crystal, case, functional, remark, ⟨d⟩ of the stretching bonds [Å]
α-cristobalite SiO2(101) with 4.9 single silanols per nm², "band of the O-H stretch of OH bonded to Hf (one mode per cell) at the reacting site after the step O-HfI3* + H2O → O-HfI2(OH)* + HI (earlier: HfI4 binds at O-H and loses I as HI), 1.6 nm² cell", DFT (PBEsol), the product may have lower forms, 0.973